{"formula": "Ga2Al2NP3", "sg": "R3m", "case": "(11-20) surface, 3.7 Å film", "xc": "HISS", "ionization potential [eV]": 6.58}
{"formula": "Sr3SiO", "sg": "Pnma", "case": "(001) surface, 3.5 Å film", "xc": "PBEsol", "ionization potential [eV]": 2.48}
{"formula": "KLiCu2Br4", "sg": "I222, No. 23", "case": "(001) surface plane, 8.3 Å thick layer", "xc": "HSE06", "ionization potential [eV]": 6.44}
{"formula": "La2S3", "sg": "C2/m, No. 12", "case": "(010) surface plane, 12.6 Å thick layer", "xc": "PBEsol", "ionization potential [eV]": 4.98}
{"formula": "Ag2SeO4", "sg": "Fddd", "case": "(001) surface, 6.3 Å film", "xc": "HSE06", "ionization potential [eV]": 7.93}
{"formula": "TeSe2", "case": "sheet", "xc": "HSEsol", "ionization potential [eV]": 5.76}
{"formula": "KRhSe2", "sg": "R-3m, No. 166", "case": "(11-20) surface plane, 7.7 Å thick layer", "xc": "PBEsol", "ionization potential [eV]": 3.71}
{"formula": "BaCaTe4", "sg": "P4/nbm, No. 125", "case": "(100) surface plane, 6.9 Å thick layer", "xc": "HSE06", "ionization potential [eV]": 5.55}
{"formula": "LaCrS3", "sg": "Pnma", "case": "(001) surface, 19.4 Å film", "xc": "HISS", "ionization potential [eV]": 5.26}
{"formula": "AuPS2", "sg": "Pm", "case": "sheet, 2 layers", "xc": "r2SCAN+D3(BJ)", "remark": "doubtful", "ionization potential [eV]": 4.86}
{"formula": "La2Se3", "sg": "P21/m", "case": "(001) surface, 8.4 Å film", "xc": "OFR2", "ionization potential [eV]": 4.01}
{"formula": "Zn5S2SeTe2", "sg": "R3m", "case": "(11-20) surface, 6.0 Å film", "xc": "HSE06", "ionization potential [eV]": 6.15}
{"formula": "MnAs2F12", "case": "neutral fluorine vacancy (site 5 of 6) in a sheet, 45-site supercell", "xc": "LDA+U", "remark": "doubtful", "ionization potential [eV]": 7.79}
{"formula": "Cd3Se2Te", "sg": "Fdd2, No. 43", "case": "(010) surface plane, 6.6 Å thick layer", "xc": "r²SCAN", "ionization potential [eV]": 5.79}
{"formula": "cubic MgO2", "case": "(110) surface plane, 5.1 Å thick layer", "xc": "r2SCAN+D3(BJ)-ATM", "ionization potential [eV]": 4.98}
{"formula": "PdTl2Br2Cl4", "sg": "I4/mmm, No. 139", "case": "(100) surface plane, 13.9 Å thick layer", "xc": "vdW-DF-C09", "ionization potential [eV]": 6.89}
{"formula": "SmSeO3Cl", "sg": "Pnma, No. 62", "case": "(010) surface plane, 3.6 Å thick layer", "xc": "HSE06", "ionization potential [eV]": 7.83}
{"formula": "SrZnO2", "sg": "R-3m, No. 166", "case": "(11-20) surface plane, 7.6 Å thick layer", "xc": "vdW-DF-cx", "ionization potential [eV]": 4.13}
{"formula": "InGa5Se2S4", "sg": "Cm, No. 8", "case": "sheet, 1 layer thick", "xc": "TASK", "remark": "doubtful", "ionization potential [eV]": 6.45}
{"formula": "Hg3STe2", "sg": "I-4m2, No. 119", "case": "(100) surface plane, 4.5 Å thick layer", "xc": "N12-SX", "ionization potential [eV]": 5.22}
{"formula": "PbB2Se4", "sg": "I422, No. 97", "case": "(100) surface plane, 7.4 Å thick layer", "xc": "LDA", "ionization potential [eV]": 5.72}
{"formula": "TlCl", "sg": "Fm-3m", "case": "(110) surface, 11.2 Å film", "xc": "HSE06", "ionization potential [eV]": 5.85}
{"formula": "BaHgAsF", "sg": "P4/nmm, No. 129", "case": "(100) surface plane, 4.4 Å thick layer", "xc": "PBEsol+D3(BJ)", "ionization potential [eV]": 3.30}
{"formula": "InAlSe2", "sg": "C2/c, No. 15", "case": "(001) surface plane, 12.3 Å thick layer", "xc": "HSE06", "ionization potential [eV]": 5.33}
{"formula": "MgCu2GeSe4", "sg": "I-42m", "case": "(100) surface, 11.4 Å film", "xc": "PBEsol+D3", "ionization potential [eV]": 5.63}
{"formula": "MgAgCl3", "sg": "R-3, No. 148", "case": "(11-20) surface plane, 9.7 Å thick layer", "xc": "PBEsol", "ionization potential [eV]": 6.91}
{"formula": "PtTeCl2", "case": "sheet", "xc": "HISS", "ionization potential [eV]": 7.96}
{"formula": "IrPTe", "sg": "Pbca, No. 61", "case": "(001) surface plane, 12.2 Å thick layer", "xc": "r2SCAN+SOC", "ionization potential [eV]": 5.02}
{"formula": "In4S2Se3Te", "sg": "Pm, No. 6", "case": "sheet, 2 monolayers", "xc": "HSE06+D3", "remark": "doubtful", "ionization potential [eV]": 6.22}
{"formula": "InGaSTe", "sg": "R3m", "case": "sheet, 1 layer", "xc": "HISS", "remark": "doubtful", "ionization potential [eV]": 6.77}
{"formula": "RbTlI2", "sg": "R3m, No. 160", "case": "(11-20) surface plane, 7.4 Å thick layer", "xc": "r²SCAN", "ionization potential [eV]": 5.20}
{"formula": "AlPSe3", "sg": "R3, No. 146", "case": "sheet, 4 monolayers", "xc": "vdW-DF3-opt2", "remark": "doubtful", "ionization potential [eV]": 4.20}